Relaxed structures from a DFT study of these cases:
- N on Si's site with added H near the interface of nitrided SiO2 on 4H-SiC(11-20)
- N on Si's site near the interface of nitrided SiO2 on 4H-SiC(11-20)

They can include metastable forms and reference structures, such as a clean host or a free molecule. Learned potentials proposed many of the starting structures, and made any amorphous part.

A periodic cell (C68H5N13O60Si106), relaxed in r2SCAN:
252
Lattice="10.6618 0 0 0 10.0772 0 0.2082 1.0451 27.3764" pbc="T T T"
Si 2.633 0.171 0.601
C 2.722 2.131 0.563
Si 0.946 2.881 0.638
Si 8.015 0.401 0.73
Si 9.949 5.387 0.683
Si 6.197 7.816 0.718
C 6.302 9.689 0.707
Si 6.266 2.853 0.784
Si 4.586 5.287 0.78
Si 0.933 7.842 0.775
N 7.851 2.151 0.911
N 0.874 4.644 0.855
N 6.21 4.606 0.9
N 4.622 7.038 0.911
N 10.007 7.137 0.905
N 1.003 9.606 0.855
C 0.039 2.128 2.135
C 8.932 4.668 2.126
C 3.617 9.659 2.131
Si 0.073 0.239 2.175
Si 5.374 0.263 2.205
C 5.346 2.146 2.247
Si 3.58 2.745 2.204
Si 8.91 2.777 2.178
C 3.58 4.642 2.222
Si 1.817 5.273 2.206
Si 7.162 5.284 2.201
C 1.872 7.154 2.224
C 7.202 7.172 2.163
Si 3.644 7.753 2.212
Si 8.977 7.799 2.188
C 8.96 9.701 2.162
Si 2.717 0.218 3.715
Si 8.067 0.248 3.739
C 2.692 2.118 3.729
Si 0.916 2.752 3.725
Si 9.819 5.283 3.729
Si 6.295 7.798 3.746
C 0.936 9.687 3.745
C 6.284 9.69 3.735
C 8.062 2.151 3.753
Si 6.269 2.767 3.765
C 0.932 4.645 3.751
C 6.283 4.661 3.763
Si 4.492 5.274 3.765
C 4.514 7.175 3.772
C 9.827 7.184 3.758
Si 0.955 7.794 3.76
Si 0.058 0.239 5.287
Si 5.392 0.237 5.279
C 0.047 2.133 5.278
C 5.379 2.133 5.291
Si 3.597 2.75 5.277
Si 8.936 2.761 5.292
C 3.602 4.64 5.293
C 8.937 4.651 5.276
Si 1.824 5.272 5.288
Si 7.162 5.282 5.295
C 1.838 7.17 5.295
C 7.171 7.177 5.297
Si 3.618 7.796 5.296
Si 8.946 7.8 5.296
C 3.611 9.685 5.269
C 8.942 9.688 5.283
C 2.713 2.131 6.821
C 8.046 2.136 6.83
Si 0.937 2.756 6.82
Si 6.268 2.759 6.825
C 0.939 4.644 6.826
C 6.273 4.651 6.83
Si 4.494 5.275 6.828
Si 9.828 5.279 6.82
C 4.499 7.171 6.836
C 9.829 7.174 6.835
Si 0.944 7.797 6.828
Si 6.277 7.798 6.841
C 0.943 9.685 6.832
C 6.276 9.684 6.821
Si 2.719 10.315 6.818
Si 8.053 10.319 6.824
C 5.377 2.129 8.351
C 10.711 2.133 8.362
Si 3.602 2.754 8.365
Si 8.934 2.756 8.37
C 3.604 4.645 8.362
C 8.939 4.646 8.359
Si 1.827 5.276 8.362
Si 7.165 5.28 8.364
C 1.828 7.171 8.362
C 7.171 7.175 8.398
Si 3.606 7.798 8.366
Si 8.944 7.8 8.374
C 3.606 9.685 8.362
C 8.941 9.687 8.364
Si 5.385 10.313 8.356
Si 10.718 10.316 8.376
C 2.707 2.13 9.911
C 8.041 2.135 9.912
Si 0.933 2.752 9.905
Si 6.26 2.763 9.879
C 0.939 4.646 9.899
C 6.272 4.639 9.88
Si 4.499 5.274 9.893
Si 9.823 5.274 9.9
C 4.509 7.171 9.892
C 9.814 7.171 9.921
Si 0.956 7.796 9.906
Si 6.266 7.803 9.94
C 0.944 9.681 9.927
C 6.273 9.689 9.897
Si 2.721 10.311 9.914
Si 8.052 10.318 9.904
C 10.715 2.125 11.444
C 5.36 2.185 11.396
Si 3.584 2.773 11.449
C 8.941 4.633 11.435
C 3.611 4.656 11.427
Si 7.154 5.215 11.426
Si 1.839 5.273 11.429
C 1.888 7.181 11.417
Si 3.699 7.804 11.447
C 8.933 9.693 11.447
Si 5.388 10.389 11.403
Si 8.937 2.751 11.458
Si 8.939 7.802 11.47
C 3.622 9.699 11.459
Si 10.72 10.305 11.481
C 7.09 7.106 11.55
N 6.357 7.367 12.861
C 6.285 9.989 12.938
C 2.678 2.149 13.045
C 8.05 2.17 13.028
Si 0.901 2.72 13.017
Si 6.251 2.744 12.966
C 0.942 4.633 12.98
C 6.263 4.595 12.981
Si 4.503 5.243 12.981
Si 9.85 5.281 12.954
C 4.817 7.112 12.981
C 9.914 7.173 12.972
Si 1.045 7.805 12.97
H 6.261 8.861 12.994
Si 2.724 10.339 13.015
Si 8.067 10.369 12.992
C 0.962 9.68 13.086
N 7.208 7.045 14.031
N 2.189 7.12 14.146
N 10.584 1.996 14.329
N 5.231 2.22 14.299
N 3.498 4.637 14.316
Si 8.823 7.836 14.34
N 8.974 9.592 14.316
Si 7.216 5.309 14.405
Si 1.909 5.414 14.394
Si 3.779 7.831 14.436
Si 5.365 10.55 14.391
Si 9.005 2.769 14.53
Si 3.641 2.896 14.482
C 8.994 4.657 14.527
C 3.708 9.695 14.468
Si 10.583 10.316 14.56
H 3.178 9.972 15.39
O 6.351 10.131 15.594
O 0.876 5.338 15.685
O 9.38 7.113 15.712
H 8.412 2.271 15.791
O 6.475 4.947 15.795
Si 9.91 5.548 15.885
O 4.285 7.331 15.894
O 3.128 2.535 16.005
O 0.413 9.867 16.078
O 4.17 4.689 17.122
Si 5.756 5.05 17.22
Si 6.416 10.024 17.172
Si 3.34 3.334 17.418
O 9.528 5.087 17.389
Si 4.682 7.596 17.435
O 7.804 9.356 17.588
O 5.173 9.117 17.654
Si 0.537 9.971 17.71
O 6.42 1.415 17.792
O 5.87 6.555 17.788
O 0.414 1.451 18.094
O 1.904 3.602 18.083
O 6.424 3.995 18.238
O 1.964 9.431 18.25
O 3.439 7.335 18.434
O 4.224 2.517 18.515
O 10.096 9.157 18.593
Si 5.835 2.573 18.721
Si 0.939 2.672 18.996
Si 9.861 5.031 18.968
Si 8.538 9.293 19.019
O 0.43 6.039 19.303
Si 2.754 8.499 19.321
O 10.3 3.537 19.406
O 7.891 8.034 19.797
O 8.611 5.498 19.897
O 8.27 10.599 19.951
O 3.948 9.3 20.056
O 6.309 2.345 20.233
O 1.79 2.169 20.272
O 1.795 7.895 20.48
Si 0.662 6.781 20.728
Si 8.433 6.869 20.765
Si 7.206 1.213 20.968
O 9.905 7.401 21.223
Si 4.557 9.781 21.467
O 6.141 10.154 21.451
Si 2.34 1.837 21.74
O 3.736 1.043 21.815
O 1.036 5.706 21.889
O 7.468 6.631 22.03
O 8.053 1.962 22.132
O 1.174 0.97 22.469
O 4.302 8.596 22.538
O 2.645 3.166 22.621
O 9.686 4.113 22.645
O 7.006 4.224 22.941
Si 8.328 3.28 23.043
Si 0.184 5.157 23.158
Si 6.842 5.803 23.29
O 5.306 6.314 23.55
Si 4.941 7.891 23.84
O 10.179 6.369 23.967
O 6.394 8.539 24.061
Si 1.022 10.845 24.067
Si 2.317 3.394 24.19
O 1.21 4.552 24.242
O 10.133 10.723 24.436
O 1.908 9.589 24.525
O 8.586 2.794 24.575
O 7.691 5.991 24.667
O 1.646 2.062 24.816
O 8.889 8.265 25.05
O 7.56 10.529 25.023
O 3.604 3.744 25.087
Si 9.101 6.664 25.113
O 4.007 8.224 25.134
Si 8.896 1.338 25.198
Si 7.433 8.939 25.203
Si 2.849 9.173 25.771
Si 4.043 3.993 26.619
O 9.54 6.127 26.577
O 6.911 8.399 26.629
O 3.392 10.492 26.616
O 9.174 1.319 26.785
O 5.596 3.474 26.831
H 0.41 3.616 26.78
O 4.112 5.621 26.846
O 1.887 8.369 26.797
H 5.97 11.08 27.193

A periodic cell (C68H5N13O60Si106, charge -2), relaxed in r2SCAN:
252
Lattice="10.6618 0 0 0 10.0772 0 0.2082 1.0451 27.3764" pbc="T T T"
Si 2.631 0.163 0.609
C 2.719 2.125 0.565
Si 0.942 2.876 0.646
Si 8.012 0.398 0.74
Si 9.946 5.381 0.697
Si 6.195 7.812 0.722
C 6.298 9.686 0.707
Si 6.262 2.849 0.796
Si 4.583 5.282 0.786
Si 0.932 7.836 0.78
N 7.848 2.148 0.913
N 0.872 4.639 0.856
N 6.208 4.602 0.9
N 4.618 7.035 0.902
N 10.004 7.133 0.902
N 1 9.6 0.851
C 0.035 2.123 2.135
C 8.928 4.664 2.129
C 3.613 9.655 2.13
Si 0.07 0.233 2.181
Si 5.371 0.259 2.212
C 5.341 2.142 2.25
Si 3.576 2.741 2.214
Si 8.905 2.773 2.19
C 3.577 4.638 2.221
Si 1.813 5.268 2.215
Si 7.157 5.28 2.21
C 1.869 7.149 2.222
C 7.199 7.167 2.155
Si 3.64 7.748 2.215
Si 8.974 7.795 2.194
C 8.956 9.697 2.163
Si 2.712 0.215 3.723
C 2.685 2.114 3.728
Si 0.91 2.748 3.736
Si 9.813 5.28 3.743
Si 6.29 7.795 3.745
C 0.93 9.683 3.742
C 6.278 9.688 3.733
Si 8.062 0.244 3.752
C 8.057 2.148 3.756
Si 6.263 2.763 3.777
C 0.927 4.641 3.75
C 6.278 4.657 3.762
Si 4.487 5.27 3.773
C 4.508 7.171 3.763
C 9.821 7.181 3.755
Si 0.948 7.79 3.766
Si 0.051 0.236 5.298
Si 5.386 0.235 5.29
C 0.041 2.13 5.277
C 5.373 2.131 5.291
Si 3.592 2.747 5.289
Si 8.93 2.758 5.308
C 3.595 4.636 5.288
C 8.93 4.648 5.279
Si 1.817 5.269 5.298
Si 7.154 5.279 5.306
C 1.829 7.168 5.287
C 7.163 7.174 5.276
Si 3.608 7.793 5.296
Si 8.937 7.797 5.305
C 3.605 9.682 5.264
C 8.936 9.686 5.285
C 2.708 2.129 6.819
C 8.041 2.135 6.837
Si 0.931 2.754 6.833
Si 6.263 2.756 6.843
C 0.932 4.642 6.823
C 6.266 4.646 6.828
Si 4.487 5.272 6.837
Si 9.819 5.278 6.838
C 4.486 7.169 6.816
C 9.819 7.174 6.831
Si 0.932 7.795 6.834
Si 6.265 7.796 6.826
C 0.937 9.684 6.829
C 6.267 9.683 6.818
Si 2.714 10.314 6.829
Si 8.045 10.317 6.844
C 7.152 7.172 8.339
C 5.377 2.128 8.356
C 10.707 2.132 8.361
Si 3.602 2.752 8.379
Si 8.928 2.756 8.398
C 3.598 4.641 8.354
C 8.932 4.646 8.364
Si 1.82 5.275 8.372
Si 7.157 5.281 8.38
C 1.806 7.171 8.352
Si 3.59 7.795 8.362
Si 8.918 7.8 8.385
C 3.602 9.684 8.355
C 8.934 9.688 8.372
Si 5.385 10.313 8.381
Si 10.709 10.316 8.391
C 2.708 2.129 9.905
C 8.047 2.138 9.934
Si 0.935 2.752 9.916
Si 6.259 2.765 9.912
C 0.931 4.644 9.893
C 6.275 4.642 9.892
Si 4.5 5.274 9.899
Si 9.81 5.283 9.924
C 4.488 7.17 9.858
C 9.768 7.177 9.928
Si 0.905 7.796 9.905
Si 6.257 7.801 9.892
C 0.938 9.683 9.924
C 6.28 9.684 9.897
Si 2.723 10.312 9.925
Si 8.052 10.318 9.946
C 10.728 2.126 11.446
C 5.368 2.182 11.407
C 3.617 4.649 11.418
Si 1.842 5.276 11.427
C 7.03 7.111 11.447
C 1.83 7.179 11.379
Si 3.611 7.805 11.398
C 3.624 9.697 11.447
Si 3.609 2.772 11.451
Si 8.95 2.764 11.501
C 8.943 4.647 11.453
Si 7.148 5.238 11.477
Si 8.876 7.805 11.524
C 8.937 9.696 11.477
Si 5.431 10.336 11.468
Si 10.718 10.303 11.498
N 5.982 7.663 12.398
C 4.645 7.118 12.823
C 2.697 2.153 13.037
Si 0.927 2.729 13.017
Si 6.288 2.708 13.017
C 0.958 4.639 12.97
C 6.312 4.64 13.048
Si 4.54 5.251 12.973
Si 9.864 5.303 12.981
C 9.904 7.186 12.985
Si 1.021 7.798 12.961
C 6.338 10.118 12.975
Si 2.743 10.341 13.007
C 8.123 2.193 13.079
C 0.985 9.682 13.082
Si 8.082 10.348 13.072
H 6.478 7.89 13.263
N 2.155 7.112 14.142
N 10.651 2.012 14.346
N 5.224 2.246 14.345
N 3.529 4.641 14.302
Si 1.951 5.397 14.379
Si 3.759 7.826 14.359
N 9.058 9.602 14.391
Si 5.398 10.556 14.376
Si 3.654 2.908 14.48
Si 7.308 5.433 14.529
Si 8.957 7.812 14.529
C 3.726 9.693 14.457
Si 9.078 2.809 14.56
C 9.086 4.684 14.582
N 7.459 7.095 14.592
Si 10.632 10.336 14.567
H 3.18 9.961 15.373
O 6.367 10.237 15.633
O 1.032 5.174 15.728
H 8.508 2.295 15.83
O 6.516 4.783 15.823
O 9.915 7.18 15.766
O 4.28 7.302 15.825
Si 10.091 5.554 15.899
O 3.093 2.545 16.002
O 0.509 9.917 16.097
O 4.182 4.67 17.14
Si 5.782 4.999 17.208
Si 6.427 10.01 17.178
Si 3.336 3.328 17.404
O 9.625 5.087 17.401
Si 4.699 7.557 17.351
O 5.195 9.07 17.62
O 7.824 9.345 17.6
O 5.877 6.519 17.749
Si 0.576 9.985 17.712
O 6.426 1.347 17.927
O 0.418 1.455 18.141
O 1.921 3.61 18.122
O 6.404 3.977 18.305
O 1.996 9.462 18.299
O 3.456 7.328 18.384
O 4.207 2.489 18.512
O 10.129 9.174 18.607
Si 5.81 2.553 18.759
Si 0.957 2.679 19.015
Si 9.918 5.038 18.97
Si 8.569 9.312 19.014
O 0.491 6.036 19.332
Si 2.809 8.484 19.296
O 10.334 3.55 19.463
O 7.94 8.062 19.832
O 8.667 5.52 19.903
O 4.017 9.264 20.047
O 8.29 10.614 19.964
O 1.809 2.165 20.295
O 6.271 2.342 20.293
O 1.871 7.883 20.49
Si 0.722 6.788 20.741
Si 8.491 6.885 20.768
Si 7.213 1.214 20.969
O 9.964 7.406 21.246
Si 4.591 9.758 21.46
O 6.172 10.141 21.485
Si 2.361 1.815 21.746
O 3.745 1.004 21.82
O 1.084 5.718 21.919
O 7.522 6.636 22.041
O 8.074 1.962 22.136
O 1.186 0.963 22.485
O 4.321 8.58 22.541
O 2.678 3.137 22.64
O 9.711 4.12 22.654
O 7.032 4.227 22.939
Si 8.352 3.28 23.037
Si 0.212 5.16 23.166
Si 6.876 5.806 23.282
O 5.335 6.308 23.547
Si 4.957 7.881 23.842
O 10.209 6.366 23.989
O 6.406 8.534 24.068
Si 1.035 10.835 24.078
Si 2.334 3.376 24.2
O 1.228 4.535 24.249
O 1.92 9.576 24.529
O 10.147 10.717 24.453
O 8.607 2.793 24.573
O 7.712 5.987 24.669
O 1.659 2.05 24.833
O 7.573 10.526 25.015
O 3.619 3.733 25.094
Si 9.117 6.661 25.123
O 4.017 8.212 25.135
O 8.902 8.262 25.054
Si 8.906 1.338 25.202
Si 7.446 8.937 25.208
Si 2.858 9.161 25.779
Si 4.044 3.986 26.631
O 9.543 6.121 26.586
O 6.917 8.402 26.629
O 3.396 10.483 26.618
O 9.169 1.319 26.789
O 5.597 3.469 26.836
H 0.412 3.614 26.783
O 4.112 5.616 26.846
O 1.887 8.361 26.797
H 5.967 11.078 27.194

A periodic cell (C68H5N13O60Si106, charge -2), relaxed in r2SCAN:
252
Lattice="10.6618 0 0 0 10.0772 0 0.2082 1.0451 27.3764" pbc="T T T"
Si 2.641 0.175 0.608
C 2.726 2.14 0.567
Si 0.95 2.891 0.648
Si 8.016 0.418 0.725
Si 9.948 5.394 0.685
Si 6.2 7.827 0.722
C 6.304 9.702 0.7
Si 6.267 2.866 0.795
Si 4.588 5.298 0.791
Si 0.94 7.847 0.781
N 1.008 9.613 0.846
N 7.854 2.167 0.91
N 6.213 4.619 0.903
N 0.877 4.655 0.853
N 4.624 7.051 0.906
N 10.01 7.145 0.892
C 0.044 2.139 2.136
C 8.935 4.68 2.126
C 3.622 9.671 2.13
C 8.966 9.714 2.146
Si 0.081 0.249 2.178
Si 5.38 0.274 2.21
Si 3.586 2.756 2.218
Si 8.912 2.789 2.188
C 3.584 4.654 2.227
Si 1.819 5.284 2.215
Si 7.165 5.297 2.213
C 1.877 7.165 2.224
C 7.207 7.184 2.155
Si 3.649 7.765 2.221
Si 8.983 7.811 2.186
C 5.35 2.159 2.252
Si 2.724 0.232 3.727
Si 8.072 0.261 3.743
C 2.698 2.132 3.734
Si 0.921 2.764 3.738
Si 9.824 5.297 3.741
C 9.832 7.199 3.748
Si 6.301 7.815 3.749
C 0.942 9.7 3.74
C 6.288 9.707 3.73
C 8.068 2.165 3.754
Si 6.274 2.781 3.782
C 0.937 4.658 3.754
C 6.289 4.676 3.769
Si 4.497 5.289 3.781
C 4.52 7.19 3.77
Si 0.961 7.807 3.768
Si 0.065 0.252 5.296
Si 5.401 0.256 5.296
C 0.054 2.147 5.281
C 5.387 2.153 5.3
Si 3.606 2.767 5.297
Si 8.941 2.775 5.307
C 3.609 4.658 5.301
C 8.942 4.665 5.28
Si 1.831 5.288 5.304
Si 7.167 5.302 5.316
C 1.846 7.185 5.29
C 7.177 7.196 5.283
Si 3.626 7.814 5.308
Si 8.952 7.816 5.298
C 3.619 9.703 5.269
C 8.949 9.704 5.274
C 2.724 2.153 6.83
C 8.053 2.151 6.834
Si 0.946 2.77 6.838
C 0.947 4.659 6.832
C 6.282 4.672 6.847
Si 9.833 5.293 6.839
C 4.51 7.194 6.833
C 9.839 7.188 6.82
Si 0.956 7.811 6.836
Si 6.286 7.827 6.843
C 0.955 9.701 6.825
C 6.28 9.713 6.823
Si 2.733 10.336 6.838
Si 8.058 10.331 6.833
Si 6.276 2.78 6.854
Si 4.504 5.299 6.853
C 10.719 2.144 8.363
C 5.391 2.169 8.377
Si 3.616 2.78 8.393
Si 8.938 2.764 8.393
C 3.618 4.671 8.38
C 8.942 4.654 8.368
Si 1.84 5.293 8.381
Si 7.171 5.311 8.403
C 1.852 7.188 8.351
C 7.175 7.202 8.366
Si 3.628 7.828 8.387
Si 8.951 7.812 8.37
C 3.622 9.714 8.363
C 8.952 9.699 8.354
Si 0.067 10.327 8.386
Si 5.399 10.343 8.402
C 8.044 2.138 9.916
C 2.723 2.156 9.923
Si 0.939 2.757 9.923
Si 6.274 2.795 9.94
C 0.95 4.645 9.906
C 6.295 4.708 9.945
Si 4.514 5.32 9.931
Si 9.83 5.268 9.922
C 4.511 7.212 9.911
C 9.859 7.156 9.868
Si 0.964 7.806 9.895
Si 6.279 7.865 9.913
C 0.972 9.697 9.913
C 6.268 9.728 9.928
Si 2.758 10.332 9.935
Si 8.048 10.315 9.917
C 10.698 2.125 11.44
C 5.389 2.203 11.445
Si 1.85 5.275 11.445
C 1.841 7.178 11.411
Si 3.616 7.848 11.449
Si 9.008 7.789 11.415
C 9.001 9.652 11.382
Si 8.888 2.711 11.501
Si 3.616 2.788 11.477
C 8.912 4.637 11.461
C 3.644 4.699 11.467
Si 7.152 5.37 11.531
C 7.196 7.323 11.477
C 3.629 9.719 11.476
Si 10.722 10.303 11.468
Si 5.488 10.364 11.673
C 6.827 8.319 12.602
Si 7.943 9.944 12.901
C 7.982 2.032 13.048
C 2.664 2.145 13.028
Si 0.893 2.702 13.008
Si 6.244 2.763 13.037
C 0.94 4.603 12.973
Si 9.848 5.244 12.969
Si 4.542 5.361 13.04
C 9.868 7.122 12.955
C 4.531 7.309 13.043
Si 0.965 7.762 12.965
Si 2.676 10.332 13.008
C 6.307 4.695 13.088
C 0.928 9.652 13.052
N 5.672 8.224 13.328
Si 5.234 10.327 14.097
N 1.961 7.063 14.236
N 10.586 1.958 14.308
N 5.202 2.151 14.3
N 3.519 4.641 14.31
Si 1.904 5.33 14.401
N 9.009 9.504 14.352
Si 8.987 2.665 14.515
Si 3.657 2.874 14.45
Si 8.993 7.745 14.501
Si 3.49 7.841 14.493
C 3.529 9.689 14.53
Si 10.565 10.288 14.518
C 9.053 4.576 14.571
Si 7.304 5.264 14.597
H 6.661 7.492 14.609
N 7.504 6.945 14.835
O 6.361 10.033 15.291
H 3.059 10.1 15.427
O 1.006 5.017 15.748
O 9.933 7.053 15.714
H 8.45 2.187 15.811
O 6.445 4.654 15.847
Si 10.078 5.428 15.9
O 4.12 7.263 15.888
O 3.045 2.541 15.955
O 0.451 9.891 16.053
Si 6.418 10.008 16.882
O 4.117 4.652 17.169
Si 5.715 4.964 17.226
Si 3.286 3.285 17.371
O 9.59 4.999 17.402
Si 4.68 7.569 17.355
O 7.795 9.375 17.438
O 6.381 1.407 17.53
O 5.209 9.093 17.471
O 5.86 6.506 17.685
Si 0.535 9.936 17.665
O 1.883 3.547 18.113
O 0.381 1.389 18.162
O 1.961 9.405 18.238
O 6.334 3.948 18.323
O 4.172 2.388 18.412
O 3.515 7.347 18.467
O 10.075 9.088 18.501
Si 5.782 2.454 18.582
Si 8.506 9.243 18.869
Si 0.942 2.614 19.025
Si 9.903 4.978 18.972
O 0.461 6.007 19.304
Si 2.78 8.505 19.301
O 10.331 3.5 19.484
O 7.88 7.97 19.662
O 8.644 5.458 19.894
O 8.258 10.512 19.87
O 3.958 9.34 20.041
O 6.227 2.135 20.093
O 1.827 2.115 20.289
O 1.816 7.898 20.467
Si 0.67 6.794 20.7
Si 8.437 6.863 20.689
Si 7.202 1.129 20.881
O 9.899 7.419 21.163
Si 4.581 9.761 21.462
O 6.177 10.083 21.484
Si 2.375 1.808 21.755
O 3.773 1.019 21.87
O 1.037 5.739 21.887
O 8.042 1.973 22
O 7.475 6.651 21.976
O 1.196 0.955 22.486
O 4.299 8.561 22.517
O 2.668 3.145 22.632
O 9.695 4.106 22.603
Si 8.326 3.264 22.947
O 7.018 4.231 22.861
Si 0.182 5.154 23.132
Si 6.86 5.806 23.231
O 5.319 6.298 23.517
Si 4.938 7.869 23.824
O 10.18 6.356 23.958
O 6.388 8.518 24.057
Si 1.03 10.838 24.08
Si 2.32 3.388 24.193
O 1.202 4.536 24.215
O 10.138 10.716 24.435
O 8.562 2.761 24.479
O 1.913 9.583 24.538
O 7.699 5.974 24.621
O 1.649 2.06 24.827
O 8.881 8.249 25.036
O 7.558 10.513 24.99
O 3.596 3.758 25.096
Si 9.098 6.649 25.102
O 4.006 8.21 25.119
Si 8.883 1.336 25.165
Si 7.427 8.927 25.196
Si 2.861 9.167 25.78
Si 4.043 4.004 26.632
O 9.535 6.127 26.571
O 6.908 8.407 26.625
O 3.403 10.491 26.614
O 9.147 1.356 26.75
O 5.598 3.489 26.833
H 0.422 3.628 26.783
O 4.116 5.634 26.849
O 1.897 8.366 26.802
H 5.97 11.091 27.188
